Computed values

r2SCAN+D3(BJ) predicts that 1T-PdS2 (P-3m1) has a mean density of states in a window of roughly ±0.2 eV centred on EF of 0.279 states/eV per atom and an average electron speed at the Fermi level of 3.925 10⁵ m/s.
vdW-DF-C09 predicts that orthorhombic VTaGe (No. 69) (on the lattice of TaNbGe) has a mean density of states in a window of roughly ±0.2 eV centred on EF of 0.922 states/eV per atom.
MS1 gives B2 VRu (Pm-3m) (+3% biaxial strain in the (110) plane, other dimensions held) a mean density of states in a window of roughly ±0.2 eV centred on EF of 1.670 states/eV per atom, an average electron speed at the Fermi level of 2.973 10⁵ m/s, a total energy per atom referenced to zero strain of 38.89 meV per atom and an average in-plane normal stress (+ tensile, − compressive) of 15.53 GPa.
optB88-vdW gives monoclinic AuTe2S (No. 8) a mean density of states in a window of roughly ±0.2 eV centred on EF of 0.359 states/eV per atom, an average electron speed at the Fermi level of 5.823 10⁵ m/s, a direction-averaged Drude plasma frequency of 3.777 eV and a direction-averaged ρλ of 23.86 10⁻¹⁶ Ω m².